DFT results

## Mo<sub>2</sub>NF<sub>3</sub> (space group Amm2)
r2SCAN+U results
mass per unit volume: 5.38 g cm⁻³
decomposition energy ΔE<sub>d</sub> (compound minus competing phases): 237 meV/atom

## Co4Ni7Zn (space group P4/mmm)
DFT-r2SCAN results
mass per unit volume: 9.16 g cm⁻³
cohesive energy E<sub>c</sub>: 4.45 eV per atom
DOS at the Fermi level: 0.77 per eV per atom

## Ca3TiO5 (space group C2/m), no spin
DFT-r2SCAN results
mass per unit volume: 3.35 g cm⁻³
cohesive energy E<sub>c</sub>: 5.90 eV per atom

## Te<sub>2</sub>S<sub>6</sub> (space group P2<sub>1</sub>/c)
r2SCAN+rVV10 results
mass per unit volume: 3.26 g cm⁻³
decomposition energy ΔE<sub>d</sub> (compound minus competing phases): 54 meV/atom
cohesive energy E<sub>c</sub>: 2.88 eV per atom

## MgBe<sub>8</sub>C<sub>3</sub>N<sub>2</sub> (space group I-4m2)
DFT-r2SCAN results
mass per unit volume: 2.57 g cm⁻³
decomposition energy ΔE<sub>d</sub> (compound minus competing phases): 32 meV/atom
cohesive energy E<sub>c</sub>: 5.20 eV per atom

## BaAcGe3 (space group I-42d)
DFT-r2SCAN results
mass per unit volume: 6.34 g cm⁻³
decomposition energy ΔE<sub>d</sub> (compound minus competing phases): 18 meV/atom
cohesive energy E<sub>c</sub>: 4.16 eV per atom
DOS at the Fermi level: 0.34 per eV per atom

## GaMoSbSe<sub>5</sub> (space group P1)
r2SCAN+rVV10 results
mass per unit volume: 5.54 g cm⁻³
decomposition energy ΔE<sub>d</sub> (compound minus competing phases): 51 meV/atom
cohesive energy E<sub>c</sub>: 3.71 eV per atom

## Ca2Fe2TaN5 (space group C2/m)
DFT-r2SCAN results
mass per unit volume: 6.13 g cm⁻³
decomposition energy ΔE<sub>d</sub> (compound minus competing phases): 22 meV/atom
cohesive energy E<sub>c</sub>: 5.47 eV per atom

## Ga<sub>5</sub>Ge<sub>2</sub>Bi (space group Cm)
DFT-r2SCAN results
mass per unit volume: 5.73 g cm⁻³
decomposition energy ΔE<sub>d</sub> (compound minus competing phases): 49 meV/atom
cohesive energy E<sub>c</sub>: 2.99 eV per atom

## S (space group P2/c)
r2SCAN+D4 results
mass per unit volume: 2.14 g cm⁻³
observed: S (octahedral (orthorhombic), Fddd): density = 2.07 g/cm³ (273 K)

## TlAgS (space group Pnma)
DFT-r2SCAN results
mass per unit volume: 7.85 g cm⁻³
decomposition energy ΔE<sub>d</sub> (compound minus competing phases): 12 meV/atom
cohesive energy E<sub>c</sub>: 2.92 eV per atom

## LiTi<sub>2</sub>Te<sub>4</sub> (space group R-3m)
r2SCAN+rVV10 results
mass per unit volume: 5.35 g cm⁻³
decomposition energy ΔE<sub>d</sub> (compound minus competing phases): 64 meV/atom
cohesive energy E<sub>c</sub>: 3.93 eV per atom
DOS at the Fermi level: 0.27 per eV per atom

## WMnCo<sub>2</sub> (space group Fm-3m)
DFT-r2SCAN results
mass per unit volume: 11.69 g cm⁻³
decomposition energy ΔE<sub>d</sub> (compound minus competing phases): 42 meV/atom
cohesive energy E<sub>c</sub>: 5.23 eV per atom
DOS at the Fermi level: 0.27 per eV per atom

## Fe<sub>4</sub>CN<sub>3</sub> (space group P-43m)
DFT-r2SCAN results
mass per unit volume: 5.41 g cm⁻³
cohesive energy E<sub>c</sub>: 4.95 eV per atom
DOS at the Fermi level: 0.309 per eV per atom

## NbNiAs<sub>2</sub> (space group Pnma), ISPIN = 1
r2SCAN+rVV10 results
mass per unit volume: 8.18 g cm⁻³
cohesive energy E<sub>c</sub>: 5.02 eV per atom
DOS at the Fermi level: 0.372 per eV per atom

## molybdenum dioxide (space group Pbcn), ISPIN = 1
r2SCAN+rVV10 results
mass per unit volume: 6.62 g cm⁻³
cohesive energy E<sub>c</sub>: 6.01 eV per atom
DOS at the Fermi level: 0.28 per eV per atom
observed: MoO2 (P21/c): cohesive energy = 6 eV per atom (heat of atomization of crystalline solid); MoO2 (monoclinic (distorted rutile), P21/c): density = 6.5 g/cm³

## Sc<sub>3</sub>MoN<sub>5</sub> (space group R-3m)
DFT-r2SCAN results
mass per unit volume: 4.63 g cm⁻³
decomposition energy ΔE<sub>d</sub> (compound minus competing phases): 96 meV/atom
cohesive energy E<sub>c</sub>: 6.14 eV per atom

## SrNi2N2 (space group I41/amd)
DFT-r2SCAN results
mass per unit volume: 5.08 g cm⁻³
decomposition energy ΔE<sub>d</sub> (compound minus competing phases): 336 meV/atom
cohesive energy E<sub>c</sub>: 4.19 eV per atom

## iron(II) oxide (space group I4/mmm)
r2SCAN+U results
mass per unit volume: 5.75 g cm⁻³
observed: FeO (wuestite, Fm-3m): density = 6 g/cm³

## CoMnSe<sub>3</sub> (space group Pca2<sub>1</sub>)
r2SCAN+rVV10 results
mass per unit volume: 6.49 g cm⁻³
decomposition energy ΔE<sub>d</sub> (compound minus competing phases): 124 meV/atom
cohesive energy E<sub>c</sub>: 3.78 eV per atom
DOS at the Fermi level: 0.28 per eV per atom

## Hf<sub>2</sub>NbFe (space group R-3m)
DFT-r2SCAN results
mass per unit volume: 11.35 g cm⁻³
decomposition energy ΔE<sub>d</sub> (compound minus competing phases): 71 meV/atom
cohesive energy E<sub>c</sub>: 5.98 eV per atom
DOS at the Fermi level: 0.76 per eV per atom

## Sr<sub>6</sub>Ge (space group Cmmm)
DFT-r2SCAN results
mass per unit volume: 2.75 g cm⁻³
cohesive energy E<sub>c</sub>: 2.29 eV per atom
DOS at the Fermi level: 0.40 per eV per atom

## AuCrSnTe<sub>5</sub> (space group Pm)
r2SCAN+rVV10 results
mass per unit volume: 7.22 g cm⁻³
decomposition energy ΔE<sub>d</sub> (compound minus competing phases): 36 meV/atom
cohesive energy E<sub>c</sub>: 3.17 eV per atom
DOS at the Fermi level: 0.29 per eV per atom

## FePdSbO5 (space group P2/m)
r2SCAN+U+rVV10 results
mass per unit volume: 6.69 g cm⁻³
decomposition energy ΔE<sub>d</sub> (compound minus competing phases): 60 meV/atom